Computed values

| Formula | Symmetry | Functional | Enthalpy of formation [eV atom⁻¹] |
|---|---|---|---|
| Ba2Y2O5 | P4/mmm | r²SCAN | -3.30 |